## monoclinic HfO2 (P2_1/c, #14), Mo(Hf), charge -3, spin 1/2, about C1 symmetry, nucleus: Hf with 7 O at 1.99 to 2.29 Å, 3.89 Å from the atom with the most spin
HSE06 results
remark: hardly checked against measurements for such a metal; this charge is never the stable one; the isotropic part lacks core polarization
¹⁷⁷Hf principal hyperfine coupling constant (smallest in magnitude): 6.08 MHz
¹⁷⁷Hf A-tensor eigenvalue of intermediate magnitude: 6.11 MHz
hafnium-177 hyperfine interaction tensor eigenvalue farthest from zero: 6.92 MHz